Within optB88-vdW//rev-vdW-DF2, the loss of one H atom from adsorbed CH₂CHCHCH₂ to the Ru(0001) surface, leaving CH₂CHCHCH* and H* (remark: not checked against measurements) is found to have a reaction energy (each species adsorbed separately) of -0.27 eV. Within B2GP-PLYP-D3(BJ)//ωB97X-D3(BJ), the gas-phase reaction e + CrCl₂ → CrCl + Cl⁺ + 2e (remark: not checked against measurements) is found to have a thermochemical threshold energy at 0 K of 16.64 eV. splitting of Ir(C₂H₄)F₅* into co-products IrF₅* and C₂H₄* on the (111) face of iridium was studied in RPBE//rev-vdW-DF2 (remark: only an estimate, as no saddle converged), where its activation barrier from the adsorbed reactant equals 1.88 eV. the insertion reaction WCl₅ + SiCl₂ → W(SiCl₃)Cl₄ in the gas phase was studied in CCSD(T)//ωB97X-D3(BJ) (remark: the same calculation in ωB97M-V missed its lab check on transition metals' reaction enthalpies; strong spin-orbit coupling is left out), where its reaction enthalpy at 298 K equals -157.3 kJ/mol. Within B2GP-PLYP-D3(BJ)//ωB97X-D3(BJ), the ionizing electron–ZrF(OH)₂ collision producing ZrF(OH) + OH⁺ + 2e in the gas phase (remark: not checked against measurements; a ground state's spin is unsure) is found to have a thermochemical threshold energy at 0 K of 18.70 eV. The band of the bend of CH bonded to two C and Hf (the 6th highest in wavenumber of 6 such; 3 modes per cell) at the reacting site after the step O-Hf(C5H5)(NMe2)2* → O-HfH(C5H5)(NMe2)* + MeN=CH2 (earlier: HfCp(NMe2)3 binds at O-H and loses NMe2 as HNMe2) on (101)-oriented alpha-cristobalite SiO₂ with 4.9 Q3 Si-OH surface sites per nm² (A_cell = 1.6 nm²) was studied in r2SCAN+rVV10 (remark: not checked against measurements; the product may have lower forms), where its infrared intensity (per cell, field normal to the surface) equals 63 km/mol. Within HSE06 (relaxed in HSE06), F occupying the oxygen site in a-InGaZnO₄ cooled from the melt at 270 K/ps (O site, original bond lengths Ga–O 1.88 Å, In–O 2.18 Å, Ga–O 2.22 Å, In–O 2.30 Å, EF at the CBM, referenced to ½F₂ and ½O₂) (remark: a learned potential made the glass; not checked against measurements; one site in one model; may include the glass's own relaxation; includes a lasting rearrangement of the glass) is found to have a formation energy (charge -1) of 0.16 eV. A Cu interstitial (Cuᵢ) in HZO (P1̄) (ordered alloy) was studied in HSE06, where its distance from the Cu atom to its nearest neighbour, O (charge +3) equals 1.80 Å, its distance from the Cu atom to its nearest neighbour, O (charge +2) equals 1.90 Å, its distance from the Cu atom to its nearest neighbour, O (charge +1) equals 1.90 Å and its distance from the Cu atom to its nearest neighbour, O (charge -1) equals 1.95 Å. Within PBEsol, antisite disorder in NiSi2 (Fm-3m) (long-range order parameter 0.89, where 1 is ordered and 0 random) is found to have a typical distance from Ni to the nearest Ni of 3.71 Å, a typical distance from Ni to the nearest Si of 2.31 Å and a typical distance from Si to the nearest Si of 2.63 Å. the aqueous conversion of [Ge(C6H5O7)(OH)2(H2O)]⁻ (octahedral, singlet, ligand bound by 1 alcohol O and 2 carboxyl O, protonated at carboxyl O) to [Ge(C6H5O7)(OH)2]⁻ (square pyramidal, singlet, ligand bound by 1 alcohol O and 2 carboxyl O, protonated at carboxyl O) (balanced by liquid water; ligand, in any protonation state: citrate) was studied in LC-ωPBE-D3(BJ)/SMD//B3LYP-D4 with no outer waters (remark: not checked against measurements), where its standard Gibbs energy change at 25 °C equals 5.6 kJ/mol. an isolated pair of neutral Al and Kr atoms (lowest electronic state found, relative to the separate atoms) was studied in scalar-relativistic Hartree-Fock (remark: not checked against measurements), where its interaction energy (3 Å apart) equals 0.300 eV and its interaction energy (3.25 Å apart) equals 0.161 eV. Within HSE06, a Si monovacancy (VSi) in 4H-silicon carbide (4H polytype, charge -2, spin 1, on the quasi-cubic site of Si, about Cs symmetry, nucleus: C with 3 Si at 1.82 Å, 3.37 Å from the atom with the most spin, mean of 2 alike) (remark: not fully relaxed) is found to have an isotropic ¹³C hyperfine coupling a of 48.1 MHz, an axial ¹³C hyperfine coupling b (A∥ = a + 2b) of 22.2 MHz, a net spin on the atom (in its Voronoi cell) of 0.503 electrons, a net s spin on the atom (in its PAW sphere) of 0.022 electrons and a net p spin on the atom (in its PAW sphere) of 0.255 electrons.